{"compound": "CH3C(O)CHO* dissociation to CH3C(CH)O* + O* at the (111) surface of copper", "method": "rev-vdW-DF2", "carbon-oxygen distance in the activated complex (bond being broken) [angstrom]": 2.05, "imaginary frequency of the transition state (magnitude, rigid slab) [1/cm]": 367, "net Bader charge on the adsorbate in the activated complex [e]": -1.20, "ZPVE correction to the forward barrier height [eV]": -0.06}
{"compound": "one Au atom on a free-standing 1H-WSe2 monolayer with a top-bottom Se vacancy pair at the closest possible separation", "method": "rev-vdW-DF2 on r2SCAN+rVV10 geometries", "remark": "not checked against measurements", "penetration barrier through the sheet from the landing site [eV]": 2.34}
{"compound": "Si (elemental silicon)", "system": "Au-F pair (Au_{Si}–F_{i}), net spin moment: 0 μB for charge +2, 1 μB for charge +1", "method": "DD-r2SCAN", "remark": "it has rearranged away from the named sites", "generalised configuration coordinate offset ΔQ between the +2 and +1 charge states [amu^½ Å]": 2.36, "max. atomic displacement, +2/+1 [angstrom]": 0.14}
{"compound": "BuNH2 adsorbed on bare Cu2O(111)", "system": "adsorbed without dissociation, 0.81/nm²", "method": "r2SCAN+rVV10", "adsorbate charge state from Bader charge analysis (net charge, electron gain negative) [e]": 0.13, "shift in the local vacuum level above the surface upon adsorption [eV]": -0.88}
{"compound": "methylated silica glass (SiCOH) with three Si atoms per methyl group (simulation cell Si30C10O55H30)", "system": "reaction Si-CH3 + HCl → Si-Cl + CH4 of one molecule with one Si-CH3 bond, molecule alongside but not yet reacted, at one 1.84 Å bond between the attacked Si (bonded to 3 O, 1 C) and the leaving C (bonded to 3 H, 1 Si, at 110°, 111° and 112° to the bond), selected for its low transition state", "method": "r2SCAN+rVV10", "remark": "the glass is a bond-switching model", "partial charge of the attacked silicon from Bader analysis [e]": 3.15, "QTAIM charge of the leaving C atom [e]": -0.78, "q_Bader(Cl of the molecule) [e]": -0.35, "net atomic charge of the transferred H from Bader analysis [e]": 0.34}
{"compound": "gaseous WPhCl4", "system": "name: tetrachloro(phenyl)tungsten", "method": "ωB97M-V//ωB97X-D3(BJ)", "remark": "not checked against measurements", "adiabatic EA [eV]": 3.21}
{"compound": "3C-carborundum", "system": "interstitial N (N_{i}), 3C polytype, charge +2, spin 1/2, about C2v symmetry, nucleus: Si with 4 C at 1.86 to 1.89 Å, 5.3 Å from the atom with the most spin, mean of 4 alike", "method": "DD-PBE0 on HSE06 geometries", "∫(ρ↑ − ρ↓) dV over the atom's Voronoi cell [electrons]": 0.006}
{"compound": "asymmetric Σ17 (1 -5 5)/(-7 -1 1) boundary between fluorite CoSi2 grains misoriented by 61.9° with carbon in interstitial boundary sites", "system": "stability rank 1 (of 107 sites, from the most stable down) by ML interatomic potential, 0.99 solute atoms per nm² of area", "method": "LAK + Landauer transport", "remark": "the same calculation in r2SCAN missed its lab check on pure metals' clean boundaries; may depend on the cell's size; may not be converged", "increase in resistance-area product over the clean boundary [fΩ m²]": -0.65, "area-normalized resistance [fΩ m²]": 2.44, "average reflection probability R for electrons incident from the (1 -5 5) grain [%]": 66.0, "average reflection probability R for electrons incident from the (-7 -1 1) grain [%]": 65.6, "conductance per area from the Landauer formula [×10¹⁵ S/m²]": 0.2702}